First-principles data

r²SCANh gives trigonal AlInScN3 (P3m1) a computed electronic band gap of 2.85 eV.
r²SCAN+rVV10 gives tetragonal Al4NiPt2Co (I4mm) a computed electronic band gap of 0.00 eV.